Relaxed structures from a DFT study of the reaction Ga-O + HBr → Ga-Br + H-O of one molecule with one Ga-O bond in amorphous Ga2O3

They can include metastable forms, forms that only their symmetry keeps from distorting, and reference structures, such as a clean host or a free molecule. Many lattices were held, and may come from another functional. Learned potentials proposed many of the starting structures, and made any amorphous part.

A cell of the film with the gas or its products, at a minimum along the reaction's path (1 Br, 42 Ga, 1 H and 63 O atoms), relaxed in r2SCAN+rVV10:
107
Lattice="11.1142 0.0982 0.0598 0.1027 10.4354 0.2634 0.0527 0.2653 10.5203" pbc="T T T"
Ga 0.064 5.459 0.181
O 9.451 6.32 0.301
O 10.281 9.053 0.464
Ga 3.774 9.918 0.896
O 0.55 1.757 1.042
O 5.585 9.701 0.954
Ga 10.57 0.32 1.205
O 7.488 8.007 1.173
Ga 2.605 4.799 1.39
Ga 6.777 6.202 1.412
Ga 9.301 7.768 1.362
H 8.787 2.935 1.506
O 1.044 5.791 1.735
O 5.093 6.879 1.746
O 1.109 9.65 1.754
O 7.948 2.74 1.959
O 3.151 3.099 2.043
Ga 2.023 1.689 2.142
O 3.31 0.228 2.248
Ga 6.507 9.013 2.549
O 9.393 10.464 2.763
O 10.23 7.592 2.923
O 6.328 0.389 2.955
O 3.421 5.324 3.025
O 7.591 5.747 2.988
Ga 7.983 1.196 3.051
O 2.271 7.832 3.126
Br 10.408 3.842 3.248
Ga 0.766 6.739 3.333
Ga 3.954 7.079 3.441
Ga 4.169 3.694 3.578
Ga 7.922 3.964 3.577
O 5.016 8.632 3.64
Ga 1.762 9.606 3.577
O 1.376 1.065 3.739
O 5.996 3.595 3.689
O 7.76 8.437 3.83
Ga 4.674 10.469 3.971
Ga 9.575 8.93 4.174
O 4.165 1.805 4.402
O 7.91 2.199 4.628
Ga 7.66 6.728 4.644
O 0.34 8.952 4.634
O 0.743 5.808 4.971
Ga 5.995 2.254 5.059
O 3.139 9.854 5.098
Ga 2.446 1.383 5.322
O 8.34 4.872 5.319
O 3.406 6.719 5.28
O 4.038 4.247 5.431
O 9.282 7.293 5.518
O 1.771 3.191 5.627
O 9.374 10.187 5.58
O 6.035 0.463 5.722
Ga 2.383 5.075 5.692
Ga 10.166 5.524 5.842
O 6.235 6.614 5.8
Ga 3.148 8.279 6.136
Ga 5.463 4.998 6.279
Ga 11.175 9.755 6.396
O 0.791 0.823 6.472
O 6.326 3.348 6.529
Ga 7.906 10.503 6.624
Ga 0.41 2.64 6.707
Ga 8.24 3.362 6.663
O 10.093 3.773 6.674
O 1.558 8.446 7.046
O 3.331 0.966 7.064
O 4.608 8.511 7.224
Ga 4.931 10.297 7.268
O 8.355 1.548 7.372
Ga 9.044 7.727 7.384
O 7.446 8.859 7.356
O 2.182 5.508 7.58
O 10.477 6.365 7.561
Ga 6.191 7.355 7.685
Ga 0.986 6.954 7.936
O 10.163 9.152 7.896
O 5.36 5.62 8.039
O 7.943 6.577 8.278
Ga 2.032 0.871 8.396
O 1.188 2.556 8.427
O 5.573 0.3 8.594
O 7.943 3.849 8.561
O 4.312 3.465 8.864
Ga 2.913 4.633 9.037
Ga 8.011 1.905 9.23
Ga 6.09 4.283 9.21
Ga 4.82 1.783 9.393
O 0.929 10.181 9.41
Ga 10.03 10.243 9.37
Ga 8.637 5.401 9.535
O 5.813 7.891 9.52
O 0.959 7.172 9.772
O 8.172 10.414 9.799
O 9.864 1.611 9.927
O 3.204 1.08 9.961
O 6.398 2.487 10.013
Ga 0.208 2.897 9.971
O 10.193 4.428 10.016
Ga 6.638 9.472 9.978
O 1.596 4.321 10.361
O 3.688 5.69 10.422
O 6.986 5.273 10.572
Ga 4.409 7.347 10.56
O 3.115 8.659 10.699
Ga 1.223 8.818 10.68

A cell of the film after the reaction (1 Br, 42 Ga, 1 H and 63 O atoms), relaxed in r2SCAN+rVV10:
107
Lattice="11.1142 0.0982 0.0598 0.1027 10.4354 0.2634 0.0527 0.2653 10.5203" pbc="T T T"
Ga 0.076 5.46 0.167
O 9.447 6.284 0.343
O 10.287 9.059 0.451
O 5.588 9.719 0.944
Ga 3.772 9.913 0.9
O 0.56 1.764 1.023
Ga 10.564 0.345 1.201
O 7.496 8.022 1.154
H 7.138 2.67 1.324
Ga 2.616 4.798 1.382
Ga 6.784 6.223 1.398
Ga 9.311 7.773 1.351
O 1.049 5.779 1.728
O 5.099 6.9 1.732
O 1.105 9.664 1.747
O 7.927 2.681 1.907
O 3.159 3.099 2.042
Ga 2.025 1.692 2.132
O 3.312 0.232 2.245
Ga 6.501 9.013 2.542
O 9.397 10.453 2.757
O 10.236 7.595 2.914
O 6.321 0.385 2.956
Ga 7.989 1.181 3.047
O 3.43 5.331 3.014
O 7.575 5.746 2.973
O 2.269 7.837 3.11
Br 10.356 3.815 3.193
Ga 0.769 6.738 3.314
Ga 3.95 7.085 3.438
Ga 7.929 3.953 3.513
Ga 4.161 3.697 3.583
O 5.011 8.633 3.636
Ga 1.756 9.609 3.57
O 1.375 1.071 3.728
O 5.99 3.596 3.662
O 7.758 8.429 3.811
Ga 4.668 10.47 3.974
Ga 9.573 8.921 4.171
O 4.165 1.808 4.403
O 7.918 2.208 4.606
Ga 7.659 6.719 4.63
O 0.34 8.952 4.632
O 0.741 5.794 4.943
Ga 6.007 2.259 5.038
O 3.131 9.859 5.089
Ga 2.44 1.385 5.317
O 8.342 4.875 5.295
O 3.399 6.73 5.278
O 4.036 4.258 5.428
O 9.276 7.298 5.502
O 1.768 3.197 5.619
O 9.37 10.19 5.569
O 6.043 0.473 5.72
Ga 2.377 5.081 5.686
Ga 10.163 5.521 5.815
O 6.239 6.625 5.796
Ga 3.155 8.293 6.138
Ga 5.465 5.009 6.268
Ga 11.179 9.761 6.389
O 0.788 0.833 6.464
O 6.328 3.36 6.507
Ga 8.239 3.367 6.64
Ga 7.91 10.507 6.622
Ga 0.413 2.651 6.71
O 10.09 3.776 6.662
O 1.566 8.452 7.047
O 3.331 0.972 7.057
O 4.619 8.538 7.219
Ga 4.943 10.326 7.278
O 8.351 1.56 7.364
Ga 9.052 7.725 7.374
O 7.454 8.864 7.36
O 10.49 6.384 7.52
O 2.189 5.503 7.58
Ga 6.196 7.372 7.676
Ga 0.994 6.954 7.929
O 10.165 9.16 7.886
O 5.358 5.636 8.028
O 7.953 6.58 8.288
Ga 2.05 0.887 8.402
O 1.21 2.57 8.423
O 5.607 0.343 8.595
O 7.918 3.843 8.559
O 4.351 3.463 8.89
Ga 2.923 4.622 9.033
Ga 8.032 1.917 9.229
Ga 6.092 4.313 9.2
O 0.946 10.188 9.399
Ga 10.049 10.254 9.357
Ga 4.856 1.79 9.456
Ga 8.647 5.396 9.537
O 5.817 7.907 9.512
O 0.954 7.182 9.765
O 8.187 10.429 9.8
O 9.884 1.622 9.893
O 10.261 4.484 9.856
O 3.224 1.087 9.967
Ga 0.203 2.91 9.961
Ga 6.656 9.482 9.975
O 6.434 2.498 10.113
O 1.62 4.312 10.368
O 3.701 5.692 10.412
Ga 4.411 7.354 10.547
O 6.988 5.26 10.583
O 3.114 8.662 10.689
Ga 1.222 8.828 10.674

A cell of the film after the reaction (1 Br, 42 Ga, 1 H and 63 O atoms), relaxed in r2SCAN+rVV10:
107
Lattice="10.7767 0.0736 0.2596 0.0737 10.7479 0.222 0.2595 0.2242 10.6648" pbc="T T T"
O 8.408 5.766 0.329
Ga 2.792 7.967 0.254
O 7.738 2.383 0.386
Ga 5.093 10.759 0.416
Ga 7.062 7.003 0.521
O 1.725 3.335 0.57
O 5.428 6.297 0.922
Br 1.724 0.158 0.984
O 10.004 9.096 0.986
Ga 9.936 5.524 1.406
Ga 8.265 9.88 1.37
O 5.257 3.473 1.712
O 6.466 10.345 1.689
O 9.897 3.75 1.901
O 7.721 8.05 1.924
Ga 8.648 2.373 1.955
O 2.163 7.927 2.019
Ga 0.345 8.374 2.018
O 4.21 0.591 2.067
O 8.956 0.551 2.174
Ga 0.898 3.148 2.213
Ga 5.302 5.192 2.369
O 10.341 6.798 2.663
Ga 4.378 2.249 2.824
Ga 5.229 10.015 3.112
O 5.081 8.159 3.188
O 0.28 1.723 3.289
O 1.004 4.648 3.32
O 3.824 5.645 3.306
O 7.776 2.948 3.472
O 6.748 5.696 3.484
Ga 3.26 7.482 3.509
Ga 6.854 7.571 3.477
O 2.734 2.779 3.56
Ga 9.876 0.318 3.799
O 10.831 9.432 3.784
Ga 2.609 4.571 4.245
Ga 7.912 4.527 4.42
Ga 10.895 6.192 4.37
O 5.309 2.195 4.454
O 2.862 9.067 4.516
O 1.899 6.588 4.689
Ga 1.347 1.799 4.838
O 8.281 0.471 4.854
O 9.192 5.69 4.91
O 7.688 8.348 4.911
O 5.337 10.226 4.961
Ga 7.171 1.995 5.071
Ga 1.017 9.015 5.137
O 0.269 10.847 5.522
O 0.617 3.218 5.707
O 2.661 0.861 5.775
Ga 4.539 1.119 5.801
O 10.537 7.641 5.764
O 7.692 3.553 5.976
O 4.258 7.178 5.971
Ga 8.779 7.228 5.986
Ga 4.168 9.036 5.966
Ga 7.177 9.93 6.023
O 3.002 4.643 6.066
O 6.382 0.893 6.501
Ga 2.592 6.463 6.452
O 1.828 8.784 6.855
Ga 9.899 0.3 7.035
O 5.699 4.941 6.994
O 6.094 8.749 7.031
Ga 5.817 6.833 7.109
O 7.676 6.448 7.21
O 8.648 9.767 7.294
O 4.423 2.235 7.375
Ga 4.157 4.043 7.355
Ga 10.672 3.482 7.588
O 4.037 10.039 7.572
Ga 2.254 10.611 7.635
Ga 7.406 4.414 7.721
O 9.622 1.922 7.787
O 1.652 6.383 8.009
O 9.302 4.644 8.235
Ga 5.895 1.495 8.307
O 0.429 10.324 8.298
H 3.201 1.748 8.357
Ga 0.925 8.08 8.36
O 7.283 2.665 8.637
O 2.408 1.259 8.706
O 1.105 3.716 8.677
O 4.825 7.234 8.661
O 9.864 7.81 8.826
Ga 5.352 9.05 8.865
O 3.697 4.527 9.047
Ga 8.489 9.139 9.01
O 6.234 10.627 9.333
Ga 9.661 6.031 9.377
Ga 8.823 1.798 9.527
O 6.421 4.877 9.628
Ga 2.01 5.185 9.623
O 7.121 8.191 9.673
Ga 1.429 2.378 9.928
Ga 4.816 5.854 9.905
O 1.68 8.859 9.855
O 5.137 1.959 10.146
O 8.788 10.622 10.134
Ga 0.365 10.422 10.234
O 0.382 5.891 10.256
O 10.55 1.617 10.355
Ga 6.33 3.306 10.583
O 4.485 9.323 10.624
O 3.148 6.375 10.659

A cell of the film after the gas was taken out (42 Ga and 63 O atoms), relaxed in r2SCAN+rVV10:
105
Lattice="10.7767 0.0736 0.2596 0.0737 10.7479 0.222 0.2595 0.2242 10.6648" pbc="T T T"
Ga 4.996 0.04 0.159
O 7.76 2.422 0.358
Ga 7.086 7.027 0.485
O 1.856 3.079 0.724
O 5.454 6.307 0.878
O 10.178 9.374 0.967
Ga 8.274 9.965 1.325
Ga 9.951 5.491 1.372
O 5.245 3.487 1.667
O 6.423 10.423 1.697
Ga 8.643 2.392 1.94
O 9.922 3.735 1.897
O 7.778 8.127 1.853
Ga 0.372 8.391 1.935
O 4.023 0.574 1.967
O 2.211 8.071 1.954
O 8.883 0.581 2.222
Ga 0.895 3.129 2.259
Ga 5.298 5.206 2.33
O 10.401 6.809 2.564
Ga 4.31 2.245 2.721
O 5.084 8.206 3.106
Ga 5.123 10.071 3.083
O 0.379 1.614 3.217
O 3.811 5.675 3.247
O 0.985 4.638 3.344
O 6.745 5.757 3.422
Ga 6.854 7.646 3.401
O 7.785 2.992 3.45
Ga 3.278 7.533 3.457
O 2.756 2.793 3.631
O 10.857 9.424 3.717
Ga 9.891 0.292 3.778
Ga 2.617 4.617 4.232
O 5.332 2.175 4.327
Ga 10.887 6.236 4.313
Ga 7.875 4.574 4.394
O 2.871 9.148 4.429
O 1.891 6.653 4.582
Ga 1.357 1.771 4.827
O 9.164 5.751 4.808
O 8.351 0.513 4.912
O 7.662 8.405 4.864
O 5.264 10.259 4.948
Ga 7.195 2.015 5.029
Ga 1.038 9.008 5.078
O 0.299 10.812 5.464
Ga 4.553 1.19 5.721
O 0.542 3.15 5.678
O 10.507 7.664 5.714
O 2.655 0.916 5.877
O 7.682 3.587 5.945
O 4.269 7.224 5.89
Ga 8.747 7.258 5.925
Ga 4.054 9.084 5.97
Ga 7.145 9.958 6.019
O 2.94 4.735 6.058
Ga 2.542 6.604 6.396
O 6.374 0.929 6.454
O 1.934 8.53 6.699
Ga 9.899 0.288 6.948
O 5.665 4.952 6.968
Ga 5.788 6.854 7.046
O 6.082 8.778 7.025
O 7.657 6.454 7.147
O 4.393 2.244 7.315
Ga 4.105 4.047 7.308
O 8.648 9.76 7.271
Ga 10.677 3.466 7.583
O 3.979 10.001 7.629
Ga 7.386 4.426 7.699
O 9.704 1.86 7.846
Ga 2.406 10.914 7.852
O 1.589 6.374 7.977
O 0.529 10.237 8.12
O 9.329 4.651 8.201
Ga 5.847 1.537 8.283
Ga 0.961 8.158 8.272
O 7.299 2.659 8.599
O 1.22 3.623 8.613
O 4.81 7.242 8.625
O 9.904 7.839 8.848
Ga 5.355 9.059 8.848
O 3.717 4.535 9.023
Ga 8.5 9.144 8.987
Ga 9.71 6.045 9.333
O 6.192 10.662 9.297
O 2.189 0.793 9.378
Ga 8.834 1.776 9.536
Ga 2.045 5.258 9.464
O 6.455 4.894 9.584
O 7.118 8.202 9.634
Ga 4.841 5.86 9.861
O 1.692 8.823 9.854
Ga 1.45 2.406 9.971
O 5.14 1.999 10.123
Ga 0.597 10.504 10.064
O 8.726 10.634 10.11
O 0.405 5.73 10.221
O 10.574 1.599 10.462
Ga 6.343 3.324 10.544
O 3.157 6.356 10.635
O 4.485 9.339 10.607
Ga 3.097 8.169 10.87
O 8.706 6.03 10.956

A cell of the film after the reaction (1 Br, 42 Ga, 1 H and 63 O atoms), relaxed in r2SCAN+rVV10:
107
Lattice="10.8116 -0.0692 -0.0352 -0.0692 10.5861 -0.1108 -0.0352 -0.1108 10.7491" pbc="T T T"
O 6.174 0.88 0.156
Ga 0.892 3.034 0.171
O 4.409 6.462 0.183
O 10.635 9.144 0.242
Ga 9.713 0.286 0.262
Ga 6.957 2.64 0.307
Ga 2.557 6.288 0.5
O 1.266 4.997 0.77
O 8.556 1.729 0.91
Ga 8.11 5.627 0.885
O 7.926 9.726 0.877
O 7.037 7.096 1.209
Ga 4.845 0.397 1.421
O 3.968 2.131 1.357
Ga 5.206 7.338 1.613
O 1.876 9.889 1.575
O 6.378 3.543 1.87
O 4.772 9.119 1.906
O 0.628 2.858 2.037
Ga 8.062 8.364 2.13
O 2.825 7.168 2.151
Ga 0.189 9.18 2.217
O 10.054 0.133 2.289
Ga 7.885 0.619 2.397
Ga 1.377 4.469 2.545
O 8.651 5.028 2.529
O 9.748 7.643 2.463
O 3.218 4.638 2.633
Ga 4.552 3.319 2.666
Ga 3.03 9.006 2.75
O 6.049 0.98 2.847
Ga 10.37 1.77 3.081
Ga 7.593 3.629 3.314
O 5.217 6.471 3.25
O 7.656 9.65 3.407
O 8.592 2.08 3.581
O 1.327 8.703 3.613
O 3.641 0.058 3.722
Ga 3.415 6.241 3.712
O 0.313 5.161 3.834
Ga 9.495 6.225 3.781
O 5.612 3.992 4.212
O 7.74 7.111 4.253
Ga 5.398 0.186 4.365
O 3.473 2.601 4.4
O 0.607 1.563 4.596
Ga 6.344 5.838 4.622
Ga 2.422 1.147 4.686
O 3.453 8.023 4.695
O 7.852 4.638 4.954
Ga 7.681 8.799 5.071
Br 10.072 9.405 5.121
O 2.604 5.486 5.201
Ga 1.816 8.757 5.349
O 5.907 9.363 5.298
Ga 4.794 3.022 5.591
O 10.086 6.355 5.616
O 5.733 1.448 5.731
Ga 0.688 5.118 5.711
O 2.31 10.44 5.918
Ga 4.758 8.155 6.02
O 10.244 3.47 6.145
O 5.267 6.38 6.06
Ga 10.605 1.639 6.319
Ga 8.536 3.99 6.499
O 8.695 0.876 6.636
Ga 3.47 5.463 6.837
O 1.46 7.731 6.841
O 7.982 8.455 6.914
O 1.642 2.252 6.985
Ga 6.984 1.27 7.11
Ga 9.117 7.001 7.072
O 4.494 3.93 7.16
H 0.557 7.918 7.27
O 1.576 5.066 7.398
O 7.218 3.115 7.485
O 3.964 8.858 7.508
Ga 9.306 9.911 7.601
O 0.117 0.432 7.679
Ga 2.022 0.516 7.749
O 8.902 5.309 7.76
O 10.195 8.015 8.199
O 6.364 0.099 8.327
O 3.726 1.142 8.336
Ga 1.445 3.496 8.287
Ga 5.922 4.119 8.44
O 3.68 6.467 8.369
Ga 2.49 7.921 8.42
Ga 4.574 10.152 8.712
O 6.48 5.783 8.806
O 1.846 9.614 8.877
O 10.683 3.436 9.338
Ga 5.235 6.93 9.339
O 8.715 10.299 9.298
Ga 9.335 4.645 9.405
O 5.599 8.7 9.708
O 5.478 3.04 9.84
O 2.412 3.089 9.839
Ga 7.005 9.957 9.935
O 1.607 7.18 9.961
Ga 10.593 7.552 9.959
Ga 3.925 2.022 10.097
O 7.945 4.07 10.473
O 9.469 6.177 10.469
O 3.702 0.051 10.578
O 0.549 1.075 10.621
Ga 1.725 10.259 10.6

A cell of the film with the gas or its products, at a minimum along the reaction's path (1 Br, 42 Ga, 1 H and 63 O atoms), relaxed in r2SCAN+rVV10:
107
Lattice="11.1142 0.0982 0.0598 0.1027 10.4354 0.2634 0.0527 0.2653 10.5203" pbc="T T T"
Ga 0.079 5.465 0.228
O 10.235 9.012 0.446
O 9.423 6.091 0.63
Ga 3.869 10.195 0.678
O 5.59 9.664 0.764
O 0.508 2.036 1.122
O 7.428 7.923 1.086
Ga 10.465 0.647 1.242
Ga 9.245 7.761 1.287
Ga 2.636 4.823 1.386
Ga 6.588 6.242 1.395
O 4.931 6.982 1.61
O 0.946 9.879 1.703
O 0.957 5.561 1.869
O 3.243 3.146 1.999
O 3.273 0.293 2.106
Ga 2.052 1.794 2.089
Ga 6.509 9.113 2.377
O 9.26 0.276 2.548
O 8.414 2.981 2.515
O 6.28 0.467 2.793
O 2.152 7.887 2.909
O 3.507 5.348 2.99
O 10.14 7.625 2.953
Ga 7.842 1.412 3.14
O 7.086 5.819 3.083
Ga 0.712 6.729 3.295
Ga 3.882 7.175 3.273
O 4.984 8.704 3.447
Ga 1.714 9.715 3.417
Ga 4.232 3.708 3.578
O 7.893 8.594 3.605
O 1.324 1.185 3.653
O 5.999 3.288 3.772
Ga 7.766 4.158 3.751
Ga 4.661 10.495 3.883
Ga 8.371 6.838 4.044
Ga 9.646 9.27 4.009
O 9.322 5.209 4.165
O 4.041 1.801 4.372
O 0.354 9.09 4.577
O 0.795 5.82 4.92
O 3.033 9.883 4.958
O 7.682 1.668 5.059
O 3.249 6.844 5.104
Ga 2.342 1.439 5.242
Ga 5.815 2.02 5.208
O 4.124 4.371 5.411
O 1.775 3.281 5.626
Br 6.114 7.093 5.636
O 9.248 7.304 5.643
Ga 2.439 5.148 5.656
O 9.34 10.057 5.668
O 7.371 4.355 5.767
Ga 10.22 5.587 5.781
O 5.853 10.499 5.777
Ga 2.667 8.333 5.868
O 0.706 0.912 6.396
Ga 5.629 4.531 6.435
Ga 11.059 9.82 6.421
O 9.979 3.778 6.481
Ga 7.791 10.514 6.561
Ga 0.364 2.745 6.658
Ga 8.249 3.131 6.821
H 4.573 7.774 6.935
O 3.239 0.972 6.983
O 5.694 2.655 6.969
O 1.31 8.505 7.024
Ga 4.694 10.123 7.129
O 3.954 8.441 7.306
Ga 9.122 7.758 7.441
O 2.235 5.67 7.54
O 10.526 6.343 7.533
O 8.379 1.406 7.556
O 7.458 8.928 7.645
O 5.665 5.443 8.045
Ga 0.948 7 8.015
Ga 6.523 7.108 8.008
O 10.141 9.192 7.995
Ga 1.944 0.938 8.342
O 1.113 2.635 8.37
Ga 4.789 1.902 8.643
O 8.186 6.67 8.619
O 5.584 10.632 8.612
O 7.925 3.76 8.681
O 4.201 3.627 8.972
Ga 2.828 4.768 9.027
Ga 7.925 1.892 9.392
Ga 5.997 4.182 9.434
O 5.662 7.911 9.415
O 0.819 10.318 9.4
Ga 9.928 10.301 9.426
O 3.266 1.228 9.678
Ga 8.631 5.27 9.738
Ga 6.612 9.508 9.716
O 10.309 4.536 9.776
O 6.19 2.35 9.906
O 0.921 7.236 9.856
Ga 0.213 2.964 9.954
O 8.122 10.462 10.032
O 9.835 1.675 10.059
O 1.599 4.375 10.361
O 3.579 5.859 10.377
Ga 4.22 7.55 10.493
O 3.023 8.922 10.601
O 6.923 5.211 10.67
Ga 1.136 8.985 10.689

A cell of the film after the reaction (1 Br, 42 Ga, 1 H and 63 O atoms), relaxed in r2SCAN+rVV10:
107
Lattice="11.1142 0.0982 0.0598 0.1027 10.4354 0.2634 0.0527 0.2653 10.5203" pbc="T T T"
Ga 11.08 5.604 0.384
O 10.16 9.115 0.509
O 9.322 6.227 0.643
O 5.487 9.788 0.757
Ga 3.676 9.967 0.821
O 7.337 8.011 0.893
O 0.484 1.966 1.147
Ga 10.495 0.524 1.224
Ga 6.587 6.292 1.296
Ga 2.616 4.74 1.362
Ga 9.154 7.865 1.471
O 4.908 6.994 1.585
O 1.07 9.832 1.683
O 0.966 5.499 1.876
O 3.229 3.073 1.995
Ga 2.027 1.726 2.111
O 3.281 0.227 2.217
Ga 6.489 9.144 2.288
O 8.481 2.93 2.461
O 9.395 0.21 2.646
O 6.394 0.4 2.878
O 10.435 7.753 2.863
O 2.243 7.859 2.917
O 3.513 5.309 2.953
O 6.987 5.786 2.99
Ga 7.994 1.355 3.155
O 8.081 8.414 3.241
Ga 0.808 6.689 3.296
Ga 3.929 7.122 3.298
O 5.033 8.687 3.409
Ga 4.241 3.673 3.546
Ga 1.768 9.656 3.482
Ga 7.799 4.16 3.606
O 1.344 1.128 3.705
O 6.026 3.278 3.689
O 9.323 5.323 4
Ga 4.712 10.455 3.957
Ga 9.768 9.112 4.067
Ga 8.101 6.765 4.177
O 4.075 1.786 4.397
O 0.461 9.038 4.7
O 0.813 5.772 4.912
O 7.787 1.709 5.041
O 3.12 9.843 5.033
Ga 5.894 2.056 5.13
O 3.271 6.812 5.142
Ga 2.353 1.445 5.282
O 4.134 4.341 5.375
O 7.454 4.583 5.597
Br 6.082 7.292 5.557
O 9.23 7.36 5.56
O 1.753 3.262 5.661
Ga 2.445 5.11 5.682
Ga 10.188 5.571 5.672
O 9.358 9.988 5.675
O 5.909 10.57 5.821
Ga 2.814 8.304 5.993
Ga 5.697 4.622 6.279
O 9.914 3.771 6.382
O 0.678 0.908 6.451
Ga 11.111 9.784 6.488
Ga 7.856 10.558 6.587
Ga 0.291 2.742 6.655
Ga 8.116 3.145 6.699
O 6.056 2.813 6.819
O 3.178 1.04 7.029
O 1.415 8.457 7.141
Ga 4.741 10.368 7.195
Ga 9.078 7.768 7.392
O 4.093 8.616 7.398
O 10.473 6.335 7.45
O 8.462 1.429 7.554
O 2.212 5.595 7.573
O 7.421 8.987 7.674
O 5.574 5.503 7.915
Ga 6.394 7.203 7.941
Ga 0.9 6.915 8.017
O 10.14 9.147 8.022
H 3.624 8.609 8.253
Ga 1.883 0.98 8.368
O 1.044 2.67 8.392
O 5.487 0.342 8.464
O 8.085 6.665 8.487
O 7.902 3.807 8.614
O 4.24 3.495 8.855
Ga 2.803 4.597 9.008
Ga 6.02 4.218 9.249
Ga 4.752 1.79 9.331
Ga 7.952 1.964 9.373
O 5.577 7.938 9.411
O 0.775 10.314 9.408
Ga 9.866 10.333 9.409
Ga 8.584 5.355 9.69
Ga 6.595 9.499 9.77
O 3.105 1.151 9.9
O 10.237 4.576 9.88
O 0.819 7.201 9.864
Ga 0.148 2.98 10.012
O 8.073 10.535 10.028
O 9.816 1.703 10.064
O 6.281 2.489 10.089
O 3.611 5.704 10.345
O 1.572 4.317 10.365
O 6.864 5.282 10.549
Ga 4.181 7.405 10.479
O 2.965 8.786 10.461
Ga 1.045 8.938 10.665

A cell of the film after the gas was taken out (42 Ga and 63 O atoms), relaxed in r2SCAN+rVV10:
105
Lattice="11.1142 0.0982 0.0598 0.1027 10.4354 0.2634 0.0527 0.2653 10.5203" pbc="T T T"
Ga 11.114 5.576 0.297
O 10.195 9.129 0.438
O 9.359 6.244 0.479
Ga 3.731 10.099 0.853
O 5.507 9.776 1.006
O 0.456 1.924 1.123
Ga 10.446 0.505 1.188
O 7.393 8.053 1.168
Ga 6.566 6.298 1.319
Ga 9.221 7.849 1.262
Ga 2.56 4.772 1.402
O 4.907 7.017 1.665
O 0.96 9.766 1.762
O 0.9 5.573 1.866
O 3.122 3.073 2.028
Ga 1.945 1.713 2.186
O 3.212 0.201 2.281
O 8.363 3 2.409
O 9.217 0.234 2.52
Ga 6.489 9.1 2.588
O 10.109 7.638 2.914
O 6.271 0.458 2.961
O 3.476 5.296 2.973
O 7.101 5.878 3.015
O 2.191 7.814 3.008
Ga 7.85 1.442 3.094
Ga 0.692 6.717 3.336
Ga 3.91 7.098 3.367
Ga 1.742 9.613 3.534
Ga 4.172 3.645 3.555
O 5.968 3.319 3.712
Ga 7.768 4.199 3.652
O 5.029 8.615 3.679
O 1.282 1.084 3.767
O 7.872 8.571 3.765
O 9.418 5.173 4.032
Ga 8.451 6.799 3.962
Ga 9.629 9.284 4.05
Ga 4.637 10.428 4.054
O 4.014 1.781 4.414
O 0.325 8.96 4.603
O 7.745 1.783 5.008
O 0.809 5.8 4.957
O 3.056 9.806 5.11
Ga 5.825 2.073 5.15
O 3.436 6.729 5.206
Ga 2.349 1.39 5.341
O 4.092 4.271 5.399
O 5.776 0.208 5.61
O 7.392 4.656 5.596
O 9.22 7.207 5.603
O 1.73 3.229 5.684
Ga 2.432 5.098 5.704
O 9.423 10.113 5.691
Ga 10.19 5.517 5.753
Ga 3.089 8.223 6.129
Ga 5.647 4.622 6.272
O 9.896 3.726 6.428
Ga 11.168 9.711 6.436
O 0.724 0.849 6.48
Ga 7.82 10.56 6.479
Ga 0.276 2.684 6.669
Ga 8.076 3.157 6.665
O 6.024 2.836 6.848
O 3.272 0.964 7.095
O 1.514 8.432 7.063
O 4.542 8.385 7.265
O 7.376 8.851 7.26
Ga 4.806 10.19 7.291
Ga 9.005 7.731 7.361
O 8.394 1.421 7.509
O 10.453 6.298 7.549
O 2.189 5.61 7.575
O 5.572 5.667 7.785
Ga 6.206 7.441 7.89
Ga 0.892 6.968 7.993
O 10.164 9.081 7.971
Ga 1.927 0.957 8.383
O 1.049 2.631 8.397
O 7.954 6.755 8.496
O 5.481 0.263 8.58
O 7.882 3.856 8.553
O 4.267 3.629 8.806
Ga 2.804 4.692 9.039
Ga 4.747 1.871 9.124
Ga 6.05 4.314 9.191
Ga 7.923 1.929 9.307
Ga 9.911 10.315 9.32
O 0.811 10.297 9.404
Ga 8.585 5.4 9.579
O 5.706 7.936 9.617
O 3.158 1.241 9.9
O 10.201 4.525 9.877
O 0.88 7.222 9.855
O 8.09 10.449 9.916
O 9.791 1.664 9.998
O 6.271 2.504 9.98
Ga 0.131 2.952 9.989
Ga 6.546 9.539 10.061
O 1.551 4.339 10.37
O 3.573 5.781 10.395
Ga 4.173 7.481 10.537
O 6.873 5.305 10.552
O 2.996 8.874 10.602
Ga 1.105 8.949 10.679
